First-principles data

crystal & symmetry & case & method & remark & result \\
\hline
amorphous Ga$_{2}$O$_{3}$ (a-Ga$_{2}$O$_{3}$) & - & O atom (bonded to 4 Ga at 1.86 to 2.34 Å), defect-free, quenched sample 5 & DFT (r2SCAN) & such values missed their lab check; a learned potential made the glass & electric quadrupole coupling constant C_Q of the O-17 nucleus -2.58 MHz; quadrupolar asymmetry parameter η$_{Q}$ 0.74 \\
α-quartz SiO2 & P3221 & Sn on Si's site next to interstitial H, net spin 0 μB at charge +1 and 1 μB at charge 0 & hybrid DFT (HSE06) & - & (+/0) level relative to the valence band maximum 4.29 eV; (+/0) level's depth below the conduction band minimum 3.53 eV \\
wurtzite GaN & P63mc & Ca on Ga's site next to Li on Ga's site, charge -2, spin 1/2, about Cs symmetry, nucleus: Ca with 5 N at 2.19 to 2.93 Å, part of the defect, 2.19 Å from the atom with the most spin & hybrid DFT (HSE06) & the isotropic part lacks core polarization & smallest principal ⁴³Ca hyperfine interaction constant by absolute value -18.5 MHz; ⁴³Ca principal hyperfine constant A$_{2}$ (middle in magnitude) -18.7 MHz; ⁴³Ca hyperfine tensor eigenvalue of largest absolute value -39.0 MHz \\
tetragonal strontium titanium trioxide & - & Ni$_{Ti}$, net spin 0 μB at charge 0 and 1 μB at charge -1 & HISS & one charge is never the lowest (negative U); the carrier changes its orbital on the way; depends on the cell's size; may include a distortion of the host itself; from an extrapolated curve; such barriers missed their lab check, and real ones can be far lower & classical electron capture barrier at charge 0 from the configuration coordinate diagram 0.53 eV \\